Relaxed structures from a DFT study of Mn on Al's site in AlN (P63mc)

They can include metastable forms and reference structures, such as a clean host or a free molecule. Learned potentials proposed many of the starting structures, and made any amorphous part.

A periodic cell (Al79MnN80, charge -1, net moment 5 μB), relaxed in HSE06:
160
Lattice="-12.4285 0 0 6.2142 -5.3817 9.9579 -1.5536 13.4542 0" pbc="T T T"
Al -12.424 1.809 -0.001
Al -7.759 4.489 -0.001
Al -1.56 4.492 -0.001
Al -12.429 7.178 -0.001
Al -9.317 7.165 0.001
Mn -12.428 12.559 0.015
Al -6.214 12.56 0.004
N -7.764 -0.899 1.907
N -4.66 -0.895 1.906
N -1.557 -0.898 1.908
N -9.32 1.799 1.907
N -6.214 1.792 1.9
N -3.106 1.794 1.902
N -0.001 1.8 1.909
N -10.876 4.485 1.901
N -7.763 4.486 1.901
N -4.661 4.482 1.898
N -1.556 4.487 1.902
N -9.319 7.17 1.902
N -6.212 7.176 1.897
N -3.11 7.171 1.901
N 0 7.176 1.901
N -10.872 9.862 1.905
N -7.767 9.866 1.9
N -4.661 9.867 1.9
N -1.556 9.862 1.905
N -10.875 -0.897 2.092
Al -10.875 0.899 2.514
Al -7.773 0.894 2.489
Al -4.66 0.897 2.49
Al -1.548 0.895 2.489
Al -9.321 3.588 2.488
Al -6.214 3.584 2.486
Al -3.106 3.587 2.488
Al -0.001 3.589 2.491
Al -10.876 6.278 2.488
Al -7.764 6.279 2.489
Al -4.662 6.277 2.489
Al -1.554 6.28 2.488
Al -9.322 8.969 2.485
Al -6.214 8.97 2.486
Al -3.107 8.969 2.485
Al 0 8.975 2.488
Al -10.873 11.658 2.513
Al -7.768 11.662 2.489
Al -4.66 11.663 2.49
Al -1.555 11.659 2.513
N -9.301 -1.806 4.42
N -6.211 -1.792 4.389
N -3.111 -1.792 4.39
N -0.02 -1.806 4.42
N -7.768 0.898 4.394
N -4.66 0.898 4.392
N -1.553 0.898 4.394
N 1.553 0.921 4.421
N -9.321 3.593 4.388
N -6.214 3.584 4.382
N -3.105 3.587 4.387
N -0.003 3.595 4.394
N -7.765 6.279 4.386
N -4.662 6.276 4.386
N -1.553 6.279 4.386
N 1.552 6.278 4.386
N -9.32 8.967 4.383
N -6.214 8.969 4.385
N -3.109 8.966 4.382
N 0 8.969 4.393
Al 1.553 -0.897 4.948
Al -7.762 -0.898 4.988
Al -4.661 -0.899 4.981
Al -1.559 -0.898 4.988
Al -9.319 1.801 4.987
Al -6.215 1.793 4.98
Al -3.107 1.794 4.98
Al -0.003 1.801 4.988
Al -7.765 4.484 4.974
Al -4.662 4.481 4.974
Al -1.556 4.488 4.981
Al 1.555 4.487 4.981
Al -9.321 7.176 4.974
Al -6.214 7.176 4.987
Al -3.108 7.176 4.974
Al 0 7.176 4.979
Al -7.77 9.866 4.974
Al -4.658 9.867 4.974
Al -1.558 9.86 4.987
Al 1.558 9.86 4.987
N -6.224 -3.583 6.863
N -3.097 -3.583 6.863
N 0.001 -3.593 6.886
N 3.107 -3.593 6.887
N -7.765 -0.893 6.886
N -4.66 -0.899 6.882
N -1.556 -0.893 6.886
N 1.553 -0.897 6.869
N -6.213 1.791 6.88
N -3.107 1.792 6.879
N -0.004 1.799 6.887
N 3.11 1.795 6.885
N -7.766 4.473 6.863
N -4.661 4.472 6.862
N -1.556 4.486 6.882
N 1.555 4.486 6.882
N -9.329 7.18 6.862
N -6.213 7.176 6.882
N -3.099 7.18 6.862
N 0 7.174 6.877
Al -6.215 -1.797 7.475
Al -3.106 -1.797 7.476
Al 0.002 -1.795 7.46
Al 3.105 -1.794 7.46
Al -7.767 0.899 7.473
Al -4.66 0.895 7.471
Al -1.554 0.898 7.473
Al 1.554 0.894 7.46
Al -6.214 3.59 7.468
Al -3.111 3.587 7.474
Al 0 3.593 7.473
Al 3.111 3.59 7.475
Al -7.779 6.271 7.472
Al -4.648 6.27 7.472
Al -1.556 6.283 7.474
Al 1.556 6.283 7.474
Al -6.214 8.985 7.472
Al -3.111 8.966 7.47
Al 0 8.966 7.472
Al 3.111 8.966 7.47
N -4.661 -4.325 9.318
N -7.902 6.199 9.317
N -4.526 6.198 9.317
N -1.553 -4.483 9.37
N 1.554 -4.482 9.373
N 4.66 -4.482 9.371
N -6.23 -1.769 9.373
N -3.092 -1.769 9.373
N 0.003 -1.796 9.366
N 3.105 -1.792 9.366
N -4.661 0.897 9.371
N -1.546 0.897 9.371
N 1.55 0.889 9.365
N 4.657 0.902 9.372
N -6.214 3.584 9.368
N -3.093 3.561 9.371
N 0.001 3.589 9.371
N 3.092 3.564 9.372
N -1.532 6.281 9.371
N 1.532 6.283 9.371
Al -3.111 -3.573 9.956
Al -0.003 -3.59 9.955
Al 3.11 -3.588 9.956
Al -4.662 -0.9 9.955
Al 1.552 -0.901 9.953
Al 0.003 1.796 9.954
Al 3.1 1.787 9.957
Al -4.647 4.48 9.954
Al -1.555 4.487 9.954
Al 1.555 4.489 9.954
Al 4.647 4.481 9.955
Al -3.101 7.165 9.956
Al 3.101 7.166 9.956

A periodic cell (Al79MnN80, net moment 4 μB), relaxed in HSE06:
160
Lattice="-12.4285 0 0 6.2142 -5.3817 9.9579 -1.5536 13.4542 0" pbc="T T T"
Al -12.442 1.817 0
Al -9.308 1.817 0
Al -6.212 1.796 -0.001
Al -3.11 1.797 -0.001
Al -7.76 4.492 0.003
Al -4.662 4.484 0.003
Al -1.56 4.493 0.001
Al -9.315 7.165 0.002
Al -6.212 7.176 0.002
Al -3.115 7.167 0.003
Al -10.862 9.842 0.001
Al -1.567 9.843 0
Al -7.765 9.864 0
Al -4.663 9.865 -0.001
Al -9.299 12.557 0.001
Al -6.214 12.56 0.002
Al -3.13 12.558 0
N -10.874 -0.897 1.889
N -7.759 -0.895 1.902
N -4.66 -0.894 1.903
N -1.561 -0.894 1.901
N -9.314 1.801 1.901
N -6.212 1.795 1.901
N -3.109 1.796 1.9
N -0.007 1.801 1.901
N -10.875 4.483 1.9
N -7.763 4.488 1.905
N -4.661 4.485 1.905
N -1.557 4.486 1.902
N -9.317 7.169 1.905
N -6.213 7.175 1.905
N -3.111 7.171 1.905
N -0.001 7.171 1.9
N -10.872 9.855 1.902
N -7.766 9.865 1.904
N -4.662 9.866 1.903
N -1.556 9.856 1.901
Al -10.875 0.922 2.474
Al -7.764 0.899 2.489
Al -4.66 0.898 2.491
Al -1.557 0.9 2.489
Al -9.319 3.594 2.49
Al -6.213 3.587 2.492
Al -3.108 3.589 2.491
Al -0.003 3.594 2.49
Al -10.875 6.277 2.489
Al -7.763 6.279 2.498
Al -4.663 6.278 2.498
Al -1.555 6.278 2.491
Al -9.317 8.963 2.49
Al -6.213 8.967 2.495
Al -3.111 8.964 2.491
Al 0 8.964 2.489
Al -10.854 11.647 2.475
Al -1.574 11.648 2.474
Al -7.763 11.659 2.491
Al -4.665 11.66 2.491
N -9.325 -1.792 4.375
N -6.214 -1.794 4.39
N -3.107 -1.794 4.39
N 0.003 -1.792 4.375
N -7.767 0.898 4.389
N -4.661 0.897 4.391
N -1.554 0.898 4.388
N 1.553 0.894 4.375
N -9.322 3.589 4.39
N -6.214 3.587 4.392
N -3.107 3.588 4.391
N 0 3.589 4.39
N -7.764 6.28 4.402
N -4.664 6.279 4.402
N -1.554 6.278 4.391
N 1.553 6.278 4.389
N -9.321 8.97 4.39
N -6.214 8.966 4.4
N -3.107 8.97 4.39
N 0 8.969 4.388
Al -7.769 -0.896 4.974
Al -4.66 -0.897 4.981
Al -1.552 -0.896 4.974
Al 1.553 -0.897 4.974
Al -9.322 1.793 4.974
Al -6.214 1.793 4.981
Al -3.107 1.793 4.98
Al 0 1.794 4.974
Al -7.768 4.482 4.981
Al -4.66 4.481 4.982
Al -1.554 4.485 4.981
Al 1.553 4.485 4.981
Al -9.324 7.176 4.98
Al -6.214 7.176 5.001
Al -3.105 7.176 4.981
Al 0 7.175 4.979
Al -7.769 9.867 4.98
Al -4.659 9.867 4.98
Al -1.553 9.867 4.974
Al 1.552 9.867 4.974
N -6.219 -3.584 6.877
N -3.102 -3.584 6.878
N 0.001 -3.586 6.875
N 3.106 -3.585 6.875
N -7.772 -0.896 6.874
N -4.66 -0.898 6.881
N -1.549 -0.897 6.874
N 1.553 -0.897 6.873
N -6.214 1.791 6.88
N -3.105 1.79 6.879
N 0.002 1.793 6.875
N 3.104 1.79 6.874
N -7.769 4.477 6.879
N -4.659 4.477 6.88
N -1.553 4.484 6.882
N 1.554 4.485 6.881
N -9.327 7.178 6.878
N -6.214 7.175 6.923
N -3.102 7.177 6.879
N 0 7.177 6.877
Al -6.218 -1.789 7.469
Al -3.103 -1.789 7.47
Al 0.001 -1.794 7.468
Al 3.106 -1.793 7.467
Al -7.771 0.897 7.467
Al -4.66 0.896 7.47
Al -1.55 0.896 7.467
Al 1.553 0.895 7.468
Al -6.214 3.584 7.47
Al -3.104 3.582 7.473
Al 0.001 3.586 7.47
Al 3.104 3.582 7.471
Al -7.787 6.267 7.474
Al -4.642 6.267 7.475
Al -1.549 6.278 7.471
Al 1.55 6.279 7.471
Al -6.214 8.992 7.475
Al -3.105 8.971 7.468
Al 0 8.97 7.466
Al 3.105 8.971 7.468
N -1.549 -4.482 9.369
N 1.553 -4.482 9.367
N 4.656 -4.481 9.368
N -4.661 -4.376 9.365
N -6.226 -1.773 9.368
N -3.095 -1.773 9.369
N 0.002 -1.794 9.368
N 3.104 -1.791 9.368
N -4.659 0.897 9.37
N -1.546 0.897 9.368
N 1.55 0.891 9.368
N 4.655 0.9 9.368
N -6.215 3.582 9.37
N -3.095 3.567 9.371
N 0.001 3.585 9.37
N 3.094 3.568 9.37
N -7.86 6.225 9.364
N -4.57 6.224 9.366
N -1.537 6.277 9.37
N 1.537 6.278 9.37
Mn -6.214 7.176 9.937
Al -4.661 -0.896 9.955
Al -6.215 1.789 9.957

A periodic cell (Al79MnN80, charge +2, net moment 2 μB), relaxed in HSE06:
160
Lattice="-12.4285 0 0 6.2142 -5.3817 9.9579 -1.5536 13.4542 0" pbc="T T T"
Al -12.481 1.811 0.019
Al -9.268 1.811 0.019
Al -6.2 1.806 0.002
Al -3.121 1.805 0.002
Al -10.874 4.485 0.004
Al -7.765 4.489 0.001
Al -4.66 4.491 0.005
Al -1.557 4.485 0.001
Al -12.428 7.156 0.001
Al -9.321 7.172 0
Al -6.215 7.176 0.005
Al -3.106 7.172 0.001
Al -10.886 9.812 0.02
Al -1.541 9.812 0.02
Al -7.766 9.864 0.004
Al -4.663 9.863 0.004
Al -9.279 12.596 0.019
Al -3.149 12.595 0.019
N -10.874 -0.897 1.781
N -7.765 -0.893 1.896
N -4.66 -0.896 1.895
N -1.554 -0.893 1.895
N -9.317 1.793 1.896
N -6.214 1.794 1.9
N -3.106 1.793 1.899
N -0.003 1.793 1.895
N -10.874 4.482 1.901
N -7.768 4.483 1.901
N -4.66 4.484 1.904
N -1.552 4.483 1.899
N -9.323 7.176 1.9
N -6.214 7.176 1.909
N -3.104 7.177 1.901
N 0.001 7.175 1.899
N -10.876 9.864 1.898
N -7.769 9.869 1.903
N -4.658 9.868 1.903
N -1.55 9.864 1.897
Al -7.757 0.904 2.504
Al -4.66 0.899 2.493
Al -1.563 0.904 2.504
Al -10.875 0.951 2.488
Al -9.319 3.599 2.496
Al -6.212 3.59 2.492
Al -3.107 3.589 2.492
Al -0.002 3.6 2.496
Al -10.875 6.277 2.491
Al -7.769 6.277 2.487
Al -4.658 6.277 2.488
Al -1.553 6.276 2.492
Al -9.312 8.961 2.494
Al -6.214 8.971 2.488
Al -3.115 8.961 2.495
Al 0 8.956 2.502
Al -10.829 11.635 2.487
Al -1.599 11.635 2.487
Al -7.757 11.658 2.494
Al -4.671 11.658 2.494
N -9.333 -1.786 4.364
N -6.217 -1.791 4.391
N -3.103 -1.792 4.391
N 0.012 -1.786 4.365
N -7.768 0.897 4.392
N -4.66 0.897 4.39
N -1.553 0.897 4.392
N 1.554 0.885 4.365
N -9.323 3.583 4.392
N -6.214 3.587 4.395
N -3.106 3.587 4.393
N 0.002 3.584 4.39
N -7.773 6.277 4.395
N -4.656 6.279 4.396
N -1.552 6.278 4.393
N 1.553 6.278 4.393
N -9.324 8.973 4.394
N -6.214 8.976 4.395
N -3.104 8.974 4.394
N 0 8.97 4.391
Al -6.214 7.175 4.94
Al -7.768 -0.893 4.98
Al -4.66 -0.893 4.98
Al -1.553 -0.892 4.981
Al 1.554 -0.895 4.99
Al -9.32 1.792 4.981
Al -6.211 1.792 4.98
Al -3.108 1.794 4.983
Al -0.002 1.794 4.981
Al -7.769 4.479 4.973
Al -4.658 4.48 4.971
Al -1.552 4.482 4.98
Al 1.552 4.483 4.98
Al -9.328 7.176 4.972
Al -3.1 7.176 4.972
Al 0 7.173 4.981
Al -7.771 9.871 4.973
Al -4.657 9.871 4.973
Al -1.549 9.868 4.978
Al 1.549 9.868 4.977
N -6.212 -3.592 6.888
N -3.109 -3.592 6.888
N 0.001 -3.581 6.875
N 3.106 -3.582 6.874
N -7.77 -0.901 6.877
N -4.66 -0.899 6.88
N -1.551 -0.9 6.878
N 1.554 -0.895 6.878
N -6.214 1.791 6.88
N -3.107 1.794 6.883
N 0.004 1.791 6.877
N 3.105 1.793 6.878
N -7.766 4.488 6.889
N -4.662 4.489 6.889
N -1.552 4.484 6.881
N 1.554 4.484 6.881
N -9.318 7.177 6.889
N -6.214 7.175 6.858
N -3.11 7.177 6.889
N 0.001 7.177 6.883
Al -7.762 6.282 7.392
Al -4.666 6.282 7.392
Al -6.214 8.962 7.393
Al -6.213 -1.789 7.462
Al -3.107 -1.789 7.463
Al 0.002 -1.789 7.473
Al 3.106 -1.79 7.473
Al -7.769 0.894 7.465
Al -4.659 0.896 7.467
Al -1.552 0.898 7.467
Al 1.553 0.899 7.475
Al -6.214 3.578 7.46
Al -3.102 3.586 7.463
Al 0.001 3.585 7.468
Al 3.102 3.585 7.463
Al -1.549 6.274 7.461
Al 1.55 6.274 7.461
Al -3.098 8.976 7.459
Al 0 8.973 7.464
Al 3.099 8.976 7.459
N -4.661 -4.569 9.388
N -1.547 -4.48 9.364
N 1.553 -4.486 9.365
N 4.654 -4.481 9.363
N -6.206 -1.808 9.366
N -3.114 -1.809 9.367
N 0 -1.79 9.371
N 3.106 -1.791 9.37
N -4.659 0.893 9.369
N -1.556 0.899 9.369
N 1.554 0.903 9.373
N 4.661 0.894 9.367
N -6.214 3.581 9.366
N -3.116 3.603 9.369
N 0 3.591 9.371
N 3.116 3.602 9.368
N -7.696 6.321 9.388
N -4.733 6.322 9.389
N -1.568 6.278 9.367
N 1.568 6.277 9.367
Mn -6.214 7.175 9.932
Al 0 7.178 9.955

A periodic cell (Al79MnN80, charge +1, net moment 3 μB), relaxed in HSE06:
160
Lattice="-12.4285 0 0 6.2142 -5.3817 9.9579 -1.5536 13.4542 0" pbc="T T T"
Al -12.46 1.833 0.009
Al -9.305 1.823 0.008
Al -6.213 1.796 0
Al -3.117 1.8 0
Al -10.876 4.489 0.001
Al -7.762 4.491 0.003
Al -4.663 4.487 0.004
Al -1.564 4.493 0.002
Al -12.429 7.156 0.001
Al -9.315 7.165 0.002
Al -6.212 7.176 0.004
Al -3.11 7.173 0.003
Al -10.873 9.808 0.013
Al -1.54 9.821 0.012
Al -7.765 9.859 0.003
Al -4.657 9.864 0.003
Al -9.303 12.568 0.009
Al -3.121 12.584 0.01
N -10.869 -0.891 1.822
N -7.766 -0.898 1.896
N -4.659 -0.898 1.897
N -1.55 -0.894 1.896
N -9.317 1.801 1.898
N -6.215 1.792 1.899
N -3.109 1.793 1.899
N -0.009 1.804 1.899
N -10.875 4.484 1.902
N -7.765 4.486 1.905
N -4.661 4.485 1.905
N -1.558 4.487 1.902
N -9.318 7.17 1.905
N -6.212 7.176 1.908
N -3.108 7.175 1.904
N 0 7.17 1.903
N -10.873 9.852 1.903
N -7.767 9.865 1.903
N -4.657 9.867 1.903
N -1.549 9.859 1.9
Al -10.878 0.938 2.473
Al -7.765 0.9 2.492
Al -4.661 0.897 2.49
Al -1.559 0.904 2.495
Al -9.319 3.598 2.493
Al -6.213 3.586 2.491
Al -3.109 3.588 2.492
Al -0.004 3.6 2.495
Al -10.873 6.276 2.493
Al -7.764 6.278 2.496
Al -4.661 6.277 2.494
Al -1.556 6.277 2.495
Al -9.313 8.959 2.495
Al -6.212 8.969 2.493
Al -3.111 8.963 2.496
Al 0.001 8.956 2.499
Al -10.848 11.637 2.476
Al -1.575 11.643 2.477
Al -7.761 11.658 2.49
Al -4.663 11.66 2.491
N -9.331 -1.791 4.366
N -6.216 -1.792 4.387
N -3.104 -1.792 4.388
N 0.01 -1.79 4.367
N -7.769 0.896 4.386
N -4.66 0.896 4.388
N -1.553 0.897 4.388
N 1.553 0.888 4.365
N -9.322 3.587 4.392
N -6.214 3.585 4.392
N -3.106 3.586 4.392
N 0.001 3.588 4.392
N -7.765 6.279 4.404
N -4.66 6.279 4.402
N -1.554 6.278 4.396
N 1.555 6.279 4.395
N -9.322 8.97 4.395
N -6.214 8.972 4.397
N -3.106 8.97 4.396
N -0.001 8.967 4.393
Al -7.77 -0.895 4.973
Al -4.66 -0.896 4.978
Al -1.551 -0.894 4.975
Al 1.554 -0.895 4.982
Al -9.322 1.792 4.974
Al -6.214 1.79 4.978
Al -3.108 1.792 4.979
Al -0.001 1.793 4.975
Al -7.767 4.479 4.977
Al -4.66 4.478 4.976
Al -1.554 4.482 4.981
Al 1.553 4.484 4.981
Al -9.323 7.176 4.98
Al -6.211 7.18 4.975
Al -3.105 7.175 4.982
Al 0 7.172 4.983
Al -7.77 9.871 4.977
Al -4.659 9.871 4.979
Al -1.551 9.867 4.978
Al 1.551 9.867 4.976
N -6.219 -3.582 6.88
N -3.107 -3.585 6.885
N -0.002 -3.586 6.877
N 3.105 -3.585 6.875
N -7.774 -0.898 6.872
N -4.661 -0.898 6.878
N -1.549 -0.899 6.873
N 1.553 -0.897 6.875
N -6.215 1.787 6.878
N -3.105 1.789 6.879
N 0.004 1.792 6.874
N 3.104 1.792 6.874
N -7.764 4.482 6.885
N -4.661 4.477 6.882
N -1.552 4.482 6.882
N 1.556 4.485 6.882
N -9.316 7.175 6.891
N -6.209 7.184 6.9
N -3.11 7.172 6.892
N 0.001 7.174 6.884
Al -7.763 6.274 7.429
Al -4.659 6.264 7.438
Al -6.219 -1.784 7.465
Al -3.105 -1.786 7.466
Al 0 -1.793 7.471
Al 3.104 -1.792 7.47
Al -7.772 0.895 7.465
Al -4.659 0.895 7.468
Al -1.549 0.896 7.466
Al 1.553 0.897 7.471
Al -6.212 3.574 7.465
Al -3.102 3.579 7.467
Al 0.002 3.585 7.468
Al 3.105 3.583 7.465
Al -1.55 6.273 7.467
Al 1.554 6.276 7.467
Al -6.219 8.991 7.451
Al -3.107 8.972 7.466
Al -0.001 8.971 7.465
Al 3.103 8.977 7.465
N -1.563 -4.487 9.369
N 1.55 -4.487 9.366
N 4.658 -4.477 9.367
N -4.683 -4.427 9.381
N -6.224 -1.774 9.366
N -3.104 -1.782 9.367
N -0.001 -1.795 9.37
N 3.102 -1.792 9.369
N -4.657 0.896 9.369
N -1.547 0.898 9.368
N 1.553 0.898 9.371
N 4.655 0.899 9.366
N -6.211 3.568 9.367
N -3.101 3.578 9.37
N 0.005 3.589 9.371
N 3.112 3.591 9.369
N -4.677 6.23 9.384
N -7.734 6.266 9.38
N -1.559 6.274 9.37
N 1.568 6.279 9.37
Mn -6.202 7.19 9.909
Al 0.002 7.176 9.956

A periodic cell (Al79MnN80, net moment 4 μB), relaxed in HSE06:
160
Lattice="-12.4285 0 0 6.2142 -5.3817 9.9579 -1.5536 13.4542 0" pbc="T T T"
Al -12.442 1.817 0
Al -9.308 1.817 0
Al -6.211 1.796 0
Al -3.11 1.798 0
Al -7.759 4.492 0.003
Al -4.662 4.484 0.003
Al -1.56 4.493 0.001
Al -12.429 7.171 -0.001
Al -9.314 7.165 0.002
Al -6.212 7.176 0.003
Al -3.114 7.167 0.003
Al -10.862 9.842 0.001
Al -1.567 9.844 0
Al -7.765 9.864 0
Al -4.662 9.866 0
Al -9.298 12.558 0.001
Al -6.214 12.56 0.002
Al -3.13 12.558 0
N -10.873 -0.897 1.889
N -7.759 -0.895 1.902
N -4.66 -0.894 1.903
N -1.561 -0.894 1.902
N -9.313 1.801 1.901
N -6.212 1.795 1.901
N -3.109 1.796 1.901
N -0.006 1.801 1.901
N -10.874 4.484 1.9
N -7.763 4.488 1.905
N -4.661 4.485 1.905
N -1.556 4.487 1.902
N -9.317 7.169 1.905
N -6.213 7.175 1.905
N -3.11 7.171 1.906
N 0 7.172 1.901
N -10.871 9.856 1.902
N -7.765 9.865 1.904
N -4.662 9.866 1.904
N -1.556 9.856 1.901
Al -10.874 0.922 2.474
Al -7.764 0.899 2.49
Al -4.66 0.899 2.491
Al -1.556 0.9 2.489
Al -9.318 3.594 2.491
Al -6.213 3.588 2.493
Al -3.108 3.589 2.492
Al -0.002 3.594 2.491
Al -10.874 6.277 2.489
Al -7.763 6.279 2.499
Al -4.663 6.278 2.498
Al -1.555 6.278 2.492
Al -9.317 8.963 2.491
Al -6.213 8.967 2.495
Al -3.111 8.965 2.491
Al 0 8.965 2.489
Al -10.854 11.647 2.475
Al -1.573 11.648 2.475
Al -7.762 11.66 2.491
Al -4.665 11.66 2.491
N -9.324 -1.792 4.375
N -6.213 -1.794 4.391
N -3.107 -1.794 4.391
N 0.004 -1.792 4.375
N -7.767 0.898 4.389
N -4.66 0.897 4.392
N -1.554 0.898 4.388
N 1.553 0.894 4.375
N -9.322 3.589 4.39
N -6.214 3.587 4.392
N -3.107 3.588 4.392
N 0 3.589 4.391
N -7.764 6.28 4.402
N -4.664 6.28 4.402
N -1.554 6.278 4.391
N 1.554 6.278 4.39
N -9.321 8.97 4.39
N -6.214 8.966 4.4
N -3.107 8.97 4.391
N 0 8.969 4.389
Al -7.769 -0.896 4.975
Al -4.66 -0.897 4.981
Al -1.552 -0.896 4.974
Al 1.554 -0.897 4.975
Al -9.321 1.793 4.974
Al -6.214 1.793 4.981
Al -3.107 1.794 4.98
Al 0 1.794 4.975
Al -7.768 4.482 4.982
Al -4.66 4.482 4.982
Al -1.554 4.485 4.982
Al 1.554 4.486 4.981
Al -9.323 7.176 4.98
Al -6.214 7.176 5.002
Al -3.105 7.176 4.981
Al 0 7.175 4.979
Al -7.769 9.867 4.98
Al -4.659 9.868 4.981
Al -1.552 9.867 4.975
Al 1.553 9.867 4.975
N -6.219 -3.584 6.878
N -3.102 -3.584 6.878
N 0.002 -3.585 6.875
N 3.106 -3.585 6.875
N -7.771 -0.896 6.874
N -4.66 -0.898 6.881
N -1.549 -0.897 6.874
N 1.554 -0.897 6.873
N -6.214 1.791 6.881
N -3.105 1.79 6.879
N 0.003 1.793 6.875
N 3.104 1.79 6.874
N -7.769 4.477 6.879
N -4.659 4.477 6.88
N -1.553 4.484 6.882
N 1.554 4.485 6.881
N -9.326 7.178 6.878
N -6.214 7.175 6.924
N -3.101 7.177 6.879
N 0 7.177 6.877
Al -6.217 -1.789 7.469
Al -3.103 -1.789 7.47
Al 0.001 -1.793 7.468
Al 3.106 -1.793 7.468
Al -7.77 0.897 7.467
Al -4.659 0.896 7.47
Al -1.55 0.896 7.467
Al 1.553 0.895 7.468
Al -6.214 3.585 7.471
Al -3.104 3.582 7.473
Al 0.001 3.587 7.47
Al 3.104 3.582 7.471
Al -7.786 6.267 7.475
Al -4.642 6.267 7.475
Al -1.549 6.278 7.472
Al 1.55 6.279 7.471
Al -6.214 8.992 7.475
Al -3.105 8.971 7.469
Al 0 8.971 7.466
Al 3.105 8.971 7.468
N -1.549 -4.482 9.369
N 1.554 -4.482 9.368
N 4.656 -4.481 9.369
N -4.661 -4.375 9.365
N -6.226 -1.773 9.368
N -3.094 -1.773 9.369
N 0.002 -1.793 9.369
N 3.104 -1.791 9.368
N -4.659 0.898 9.371
N -1.546 0.897 9.368
N 1.55 0.891 9.369
N 4.656 0.9 9.368
N -6.214 3.583 9.37
N -3.095 3.568 9.372
N 0.001 3.585 9.37
N 3.094 3.568 9.37
N -7.86 6.225 9.364
N -4.57 6.224 9.366
N -1.537 6.277 9.37
N 1.537 6.278 9.37
Mn -6.214 7.176 9.937
Al -4.66 -0.896 9.956
